[DFT-r2SCAN] melt-quenched amorphous InGaZnO4 (quench rate 270 K/ps), O atom (bonded to 2 In and 2 Zn; 3.19 Å from the defect) at interstitial H (charge -1; as a hydroxyl; nearest metals Zn at 2.5 Å, Ga at 2.8 Å, In at 2.9 Å, Zn at 3.0 Å and Ga at 3.1 Å) (remark: not checked against measurements; a learned potential made the glass; metals trap two of the electrons, and in HSE06 such forms are almost never as stable as charge +1; includes a lasting rearrangement of the glass; without the cell's charged background, about 0.2 eV higher per unit of positive charge; with the core hole its sign may differ): initial-state O 1s binding-energy shift (relative to its element's mean in the defect-free film) = -0.40 eV, initial-state O 1s binding-energy shift (relative to the same atom without the defect) = 0.28 eV
[LAK] hexagonal GePd2, geometry optimized at the r²SCAN level: mean Fermi velocity = 8.51 ×10⁵ m/s
[rev-vdW-DF2] bimolecular surface reaction of Al(CH3)2 and MoCl5 adsorbates to Al(CH3)2Cl and MoCl4 adsorbates on the (110) face of molybdenum (remark: this method puts whole depositions too far uphill): reaction energy (each species adsorbed separately) = -0.92 eV
[DFT-HSE06] alpha-quartz silicon dioxide (space group P3_221), C interstitial (C(i)), M_tot = 1 μ_B at q = -1, M_tot = 0 μ_B at q = -2 (remark: such values missed their lab check): emission width at 0 K (hole capture at charge -2) = 0.71 eV
[PBEsol on rescaled r2SCAN geometries] trinickel aluminide (space group Pm-3m), O interstitial (O(i)), at 1 bar O2, assuming no compound formation (remark: not checked against measurements; run without spin, though r2SCAN would give the crystal moments): log10 of the solubility in O atoms per host atom (800 °C) = -2.9
[B2GP-PLYP-D3(BJ)//ωB97X-D3(BJ)] gas-phase dissociative ionization e⁻ + SnH2(thf) → SnH2⁺ (as loosely held pieces) + THF + 2 e⁻, thf: tetrahydrofuran (remark: not checked against measurements): thermochemical threshold energy at 0 K = 8.38 eV
[r2SCAN+rVV10] wurtzite AlN with Be on 4.17% of the cation sites and O on 4.17% of the anion sites, stress-free, one quasi-random Al46Be2N46O2 cell: mean Born effective charge of Al (perpendicular to c) = 2.53 e, mean Born effective charge of Al (along c) = 2.68 e, mean Born effective charge of Be (perpendicular to c) = 1.70 e, mean Born effective charge of Be (along c) = 1.93 e, mean Born effective charge of N (perpendicular to c) = -2.51 e, mean Born effective charge of N (along c) = -2.66 e
[DFT-r2SCAN] monoclinic HfO2 (space group P21/c), Tc on Hf's site, in its lowest form at each charge (remark: the supercell may bias an open shell's anisotropy; not checked against measurements): slope of the formation energy with tensile biaxial strain in the (001) plane (charge +1, Fermi level at the valence band top) = 97 meV/%, slope of the formation energy with tensile strain under uniaxial stress along [100] (charge +1, Fermi level at the valence band top) = 58 meV/%
[RPBE ΔSCF on r2SCAN+rVV10 geometries] clean Cu(111) surface, O atom (in C5MoO5; bonded to C; one of 5 alike) of the adsorbed product of the step Mo(CO)6 → Mo(CO)5* + CO*, coverage 1.14 × 10¹⁴ cm⁻² (remark: not checked against measurements; the product may have lower forms): core-level O 1s binding-energy shift (relative to O bonded to C in gaseous hexacarbonylmolybdenum, after adding the adsorbate-free surface's work function) = -2.65 eV
[rev-vdW-DF2] breakdown of CCO already adsorbed on platinum (111) into CO* and adsorbed C (remark: this method missed its lab check): activation barrier from the adsorbed reactant = 0.84 eV
[B2GP-PLYP-D3(BJ)//ωB97X-D3(BJ)] gas-phase dissociative electron attachment e⁻ + InMe3(C2H4) → InMe3⁻ + C2H4 (remark: not checked against measurements): thermochemical threshold energy at 0 K = 0.09 eV
[HSE06 (relaxed in HSE06)] a-In-Ga-Zn-O (In:Ga:Zn = 5:1:6) containing an Cl_i defect, Fermi energy at EC, chemical potential set by ½Cl2 (remark: a learned potential made the glass; not checked against measurements): standard deviation over sites of the formation energy (charge -1) = 0.38 eV
[harmonic transition-state theory on RPBE//rev-vdW-DF2] COH* → OH* + C* on Si-terminated CoSi2(111): log10 of the forward rate constant in s⁻¹ (200 °C) = 1.7, log10 of the forward rate constant in s⁻¹ (300 °C) = 3.6, log10 of the forward rate constant in s⁻¹ (400 °C) = 5.0
[ωB97M-V/SMD//B3LYP-D4] aqueous cleavage of the Ti-N bond of Ti(OOH)(OH)2-NHTi(OH)3 (a cluster model of titanium nitride in peroxide) by H3PO4, 3 added explicit waters, c(etchant) = 1 mol/L, via initial addition of the new group to the metal (remark: this method missed its lab check; the metal has fewer neighbors than in many solids, so may react far more easily than its film; the metal may hold too few waters; ωB97M-V's barriers on metals are below measured ones; forms with a further bridge, which can be much lower, were left out): Gibbs energy barrier at 25 °C (largest rise from the reactants or any minimum reached first) = 37.8 kJ/mol, log10 of the Eyring rate per bond in s⁻¹ (25 °C, 1 mol/L of etchant) = 6.2
[PBE0-D3(BJ)//ωB97X-D3(BJ)] the gas-phase dissociative ionization e⁻ + ZnH2 → ZnH⁺ + H + 2 e⁻ (remark: not checked against measurements): thermochemical threshold energy at 0 K = 11.13 eV
[DFT-r2SCAN] polar orthorhombic (Pca21) HfO2 with Ti on 18.8% of the cation sites, stress-free, one quasi-random Hf26Ti6O64 cell, uniform polarization reversal with oxygen crossing the cation planes, through Pbcm (remark: the same calculation in r2SCAN+rVV10 missed its lab check; real films switch at far lower fields): intrinsic coercive field from the path's steepest slope (forward) = 14.9 MV/cm, intrinsic coercive field from the path's steepest slope (backward) = 15.2 MV/cm
[ωB97M-V/C-PCM//B3LYP-D4] aqueous cleavage of the Si-O bond of Si(OH)3-OAs(OH)2 (a cluster model of arsenic-doped oxide) by F⁻, 3 additional explicit H₂O, etchant at 1 mol L⁻¹, associative reaction path (remark: this method missed its lab check): Gibbs energy of the reactant complex relative to the separated reactants (25 °C) = -4.3 kJ/mol, Gibbs energy of the first transition state relative to the separated reactants (Si-F forms, 25 °C) = 29.5 kJ/mol, Gibbs energy of the intermediate relative to the separated reactants (adduct, 25 °C) = 8.3 kJ/mol, Gibbs energy of the second transition state relative to the separated reactants (Si-O breaks, 25 °C) = 31.7 kJ/mol, Gibbs energy of the product complex relative to the separated reactants (25 °C) = 9.4 kJ/mol
[HSE06 + a hydrogenic model with r2SCAN's band mass] alpha-Ge, Er on Ge's site (remark: an unsure finite-size correction; spin-orbit coupling matters here, and is left out; this method missed its lab check; 4f levels left out): transition level above valence band (0/-1) = 0.01 eV, transition level below conduction band (0/-1) = 0.75 eV
[rev-vdW-DF2] O2 on Si-terminated HfSi(210) (b < c < a setting) (remark: some starts fell apart, so it may be short-lived): zero-point energy change on adsorption = 0.03 eV, net Bader charge on the adsorbate = -1.20 e, work function change on adsorption (one adsorbate per 1.07 nm²) = 0.38 eV, highest harmonic wavenumber of the adsorbate = 802 cm-1
[LC-ωPBE-D3(BJ)/SMD//B3LYP-D4 with no outer waters] aqueous conversion of [Co(NH3)4(H2O)2]²⁺ (octahedral, quartet) to [Co(NH3)4]²⁺ (tetrahedral, quartet), equation balanced using liquid H2O (remark: not checked against measurements): standard Gibbs energy change at 25 °C = -18.4 kJ/mol
[LAK ΔSCF on r2SCAN geometries] TiN(001)/m-HfO2(010)/TiN(001) stack with 3.7 extra O atoms per nm², O atom (bonded to 1 Ti at 1.70 Å and 1 Mg at 1.96 Å with an angle of 127°; bonded to the added Mg; 2.0 Å into the monoclinic HfO2(010) from the electrode's outer plane) at Mg on Hf's site (3.2 Å into the monoclinic HfO2(010) from the electrode's outer plane) in a stack (remark: atoms' shifts narrowly missed their lab check; one small model of the interface): core-level O 1s binding-energy shift (relative to the same atom without the defect) = -0.56 eV
[ωB97M-V without VV10//ωB97X-D3(BJ)] gaseous ZnH(NiPr2), name: (diisopropylamido)hydridozinc (remark: not checked against measurements): mean static electronic polarizability = 16.4 Å³
[transition-state theory on r2SCAN+rVV10] bare m-WO3(001) surface, etch step CH3Cl(g) → CH3 (on 1 O) + Cl (on 1 W) (CH3Cl breaking its C-Cl bond), A = 1.08 nm² per surface cell (remark: not checked against measurements): log10 of the rate of crossing the barrier in s⁻¹ (from the gas at 1 Torr, per free site, 250 °C) = -9.0, log10 of the rate of crossing the barrier in s⁻¹ (from the gas at 1 Torr, per free site, 600 °C) = -4.7, log10 of the rate constant of crossing the barrier in s⁻¹ (from the adsorbed state, 25 °C) = -16.7, log10 of the rate constant of crossing the barrier in s⁻¹ (from the adsorbed state, 250 °C) = -4.4, log10 of the rate constant of crossing the barrier in s⁻¹ (from the adsorbed state, 600 °C) = 2.2
[RPBE-D3//r2SCAN+rVV10] SiMe3(NMe2) adsorbed on hydroxylated monoclinic ZrO2(-111), with 4.5 bridging OH per nm², non-dissociative adsorption, θ = 0.75 nm⁻² (remark: not checked against measurements; a bond of the surface opens): adsorption energy (negative if bound) = -0.98 eV